Calculated properties

| compound | symmetry | method | K<sub>0</sub> [GPa] |
|---|---|---|---|
| rubidium neodymium sulfide (RbNdS<sub>2</sub>) | R-3m, no. 166 | r2SCAN+rVV10 | 45 |